DFT results

crystal	space group	theory	CIE 1976 lightness	a* value	CIE 1976 b* coordinate	CIELAB chroma C*
C₂Hf₄SZn	P6̄m2	r2SCAN	72	6	5	8
Rh₂SiZn₂	P4/mbm	r2SCAN	74	3	5	6
Mg₃Y₄	P6/mmm	r2SCAN	84	-3	3	4
CrMnIr2	P4/mmm	r2SCAN	83	-1	-4	4